Simulation summary

We ran r²SCAN on magnesium on the hafnium site paired with titanium on the hafnium site (MgHf–TiHf) in baddeleyite-type HfO2 and found that its metastable charge-state transition level (1−/0) referenced to the VBM is 0.72 eV and its metastable charge-state transition level (2−/1−) referenced to the VBM is 0.35 eV.
When aluminum on the zirconium site paired with aluminum on the zirconium site (AlZr–AlZr) in monoclinic ZrO2 is calculated with r²SCAN, the metastable charge-state transition level (1−/0) referenced to the VBM is 1.51 eV and the metastable charge-state transition level (2−/1−) referenced to the VBM is 0.58 eV.